bare RuAl(110), Cl atom (bonded to Al and 2 Ru of the surface) of reacted MoCl5 (split into Cl4Mo (on Al and Ru) and Cl (on Al and Ru)), coverage 1.00 per nm²
functional: PBEsol ΔSCF on r2SCAN+rVV10 geometries
remark: its lab check passed, but had no case like this; other products may be lower
Cl 2p3/2 core-electron binding energy (CEBE) from E_F on a scale anchored to one measured line: 199.05 eV

Al2O3(0001) (α phase, clean surface), ordered monolayer of the phosphonic acid C11H23O3P (R-PO(OH)2 → RPO3H* + H*, R = undec-10-enyl, H* on a surface anion)
functional: rev-vdW-DF2
remark: not checked against measurements; a small difference, which magnifies errors; at one density or more, protons moved, so the layer isn't quite the equation's product; at one density or more, includes a rearrangement of the surface
differential reaction energy per molecule from 2.56 to 3.41 molecules/nm² (negative = favorable): -2.3 eV
differential reaction energy per molecule from 3.41 to 5.11 molecules/nm² (negative = favorable): -3.9 eV

Al–Re pair (neutral atoms, isolated), lowest electronic state obtained, classical binary collision, repulsive part of the potential only, energy in the centre-of-mass frame
functional: scalar-relativistic PBE0
remark: not checked against measurements
diffusion cross section at 100 eV: 3.89 Å²
diffusion cross section at 300 eV: 2.36 Å²
diffusion cross section at 1000 eV: 1.22 Å²
diffusion cross section at 3000 eV: 0.615 Å²

amorphous In-Ga-Zn oxide (In:Ga:Zn = 2:1:1), O atom (neighbours Ga at 1.87 Å (which has 4 O), Ga at 1.99 Å (4 O), Zn at 2.06 Å (4 O), Zn at 2.12 Å (4 O); 2.55 Å from the defect) at an O vacancy holding one H (charge +1; as H on metal; the missing O was bonded to 2 In, 1 Ga and 1 Zn; nearest metals In at 2.1 Å, Zn at 2.2 Å, In at 2.2 Å, Ga at 2.5 Å and Zn at 3.0 Å)
functional: HSE06 ΔSCF on r2SCAN geometries
remark: not checked against measurements; a learned potential made the glass; without the cell's charged background, about 0.2 eV higher per unit of positive charge
E_B(O 1s) − ⟨E_B(O 1s, defect-free film)⟩: 0.88 eV

m-HfO2, P_{O}, charge +2, spin 1/2, on the O site with 3 Hf at a mean 2.08 Å, about C1 symmetry, nucleus: O with 3 Hf at 2.03 to 2.14 Å, 2.66 Å from the atom with the most spin
functional: r2SCAN on HSE06 geometries
remark: this charge is never the stable one; in a test radical the isotropic part was over 25% off the all-electron value
isotropic hyperfine interaction with the oxygen-17 nucleus: -14.7 MHz
A_dip(¹⁷O) (A∥ = A_iso + 2A_dip): -6.41 MHz

reaction Ru(acac)3* → Ru(acac)2* + acac* on Ru(0001) precovered with 1.3 acac per nm², 1.59 nm² cell, acac: acetylacetonate
functional: harmonic transition-state theory on optB88-vdW//rev-vdW-DF2
remark: the same calculation in rev-vdW-DF2 missed its lab check on clean surfaces' barriers; the barrier may be too high, as the path starts above the reactants' lowest state; any barrier to entering the layer is left out; DFT didn't follow the whole path; may be too fast, as any rise to the separated fragments isn't counted
log10(reaction probability per collision from the gas) at 300 °C, site blocking by the layer ignored: 0.0

Si, Ni_{Si}, charge -1, spin 1/2, about Cs symmetry, nucleus: Si with 4 Si at 2.35 to 2.36 Å, 3.85 Å from the atom with the most spin, mean of 2 alike
functional: hybrid DFT (HSE06)
remark: not the lowest state that a search found; the ground state is unsure; the isotropic part lacks core polarization
smallest-magnitude principal value of the ²⁹Si hyperfine tensor: -22.2 MHz
middle principal silicon-29 HFC value by magnitude: -23.7 MHz
²⁹Si principal hyperfine coupling constant of largest magnitude: -33.2 MHz

amorphous form of InGaZnO4, O atom (bonded to 2 Ga and 1 Zn; 3.72 Å from the defect) at interstitial H (charge -1; as a hydroxyl; nearest metals Ga at 2.5 Å, In at 2.6 Å, Zn at 2.8 Å, Zn at 2.9 Å and In at 3.1 Å)
functional: HSE06 on r2SCAN geometries
remark: such values missed their lab check; a learned potential made the glass; it may ionize in a larger cell; metals trap two of the electrons, and in HSE06 such forms are almost never as stable as charge +1
¹⁷O QCC (C_Q): 4.85 MHz

F occupying the oxygen site in amorphous 1:1:4 In-Ga-Zn oxide, O site, d(O–Zn) = 1.87, 1.92, 1.93 Å and d(O–In) = 2.24 Å in the defect-free cell
functional: DFT (r2SCAN)
remark: a learned potential made the glass; not checked against measurements; one site in one model
reaction energy ΔE for V_O (charge 0) + ½F2 → filled site (charge +1) with E_F at the conduction band minimum (negative if favourable): -4.05 eV
reaction energy ΔE for V_O (charge +2) + ½F2 → filled site (charge +1) with E_F at the conduction band minimum (negative if favourable): -4.50 eV

reaction CH3CCHC(CH)O* + O* → CH3CCHC(C)O* + OH* on the Mo(321) surface
functional: rev-vdW-DF2
remark: not checked against measurements
energy change of the surface reaction, each species adsorbed on its own: 0.16 eV

the aqueous cleavage of the Si-Si bond of Si(OH)3-SiH3 (a cluster model of silicon) by F⁻, no further explicit waters, etchant at 1 mol/L, associative path
functional: ωB97M-V/C-PCM//B3LYP-D4
remark: this method missed its lab check; with so few waters the separated reactants lie too high, so the etchant seems too reactive
ΔG(separated reactants → reactant complex) at 25 °C: -40.2 kJ mol⁻¹
G(TS1) − G(separated reactants) for Si–F formation at 25 °C: -22.1 kJ mol⁻¹
Gibbs free energy at 25 °C of adduct intermediate Int1 referenced to the infinitely separated reactants: -45.9 kJ mol⁻¹
Gibbs energy change from the separated reactants to transition state 2 (Si–Si bond scission) at 25 °C: -44.3 kJ mol⁻¹
free energy of intermediate 2, with the bond cleaved and a new group on the centre, relative to the isolated reactants at 25 °C: -57.1 kJ mol⁻¹
G_rel of the 3rd TS (H transfer, T = 25 °C, zero at separated reactants): -53.2 kJ mol⁻¹

layered hexagonal (held flat) Al0.83Sc0.17N with Y on 2.08% of the cation sites, stress-free, one quasi-random Al39Sc8YN48 cell
functional: DFT-LDA
remark: the same calculation in HSE06 missed its lab check
calculated bandgap energy (counting any defect levels): 2.10 eV

gas-phase reaction Ru(allyl)2(CO)2 → Ru(allyl)2(CO) + CO
functional: a collision-limit estimate on ωB97M-V//PBE0-D3(BJ)
remark: not checked against measurements
log10(k∞,max/s⁻¹) at 200 °C: 1.7
log10(k∞,max/s⁻¹) at 300 °C: 4.6
log10(k∞,max/s⁻¹) at 400 °C: 6.6

monoclinic As2Te3, Ru_{As}, 4i lattice site, nearest-neighbour shell of 6 Te atoms, mean separation 2.87 Å
functional: DD-RSH-CAM
remark: this method missed its lab check on levels
0–0 transition energy for electron capture starting from charge state 0: 0.37 eV
lattice reorganization energy λ (e⁻ capture, initial q = 0): 0.07 eV
peak photon energy emitted if electron capture by the 0 charge state is radiative: 0.30 eV
emission FWHM at 300 K for electron capture in charge state 0: 0.14 eV

one Ne atom on free-standing monolayer h-BN with a six-atom hole (one ring) whose 6 rim atoms each carry one H, saddle-point configuration for penetration
functional: HSE06-D3(BJ) on r2SCAN+rVV10 geometries
calculated E_g at Γ (72-atom periodic sheet): 5.70 eV

AlN(10-10) with 1 ML NH2 atop surface Al and 1 ML H atop surface N (one per site), band of the N-H stretch of hydrogen-bonded NH2 bonded to Al (one mode per cell) at the reacting site after the step N-H* + HfCl4 → N-HfCl3* + HCl, supercell cross-section 0.9 nm²
functional: rev-vdW-DF2
remark: the product may have lower forms
average length of the stretching bonds: 1.033 Å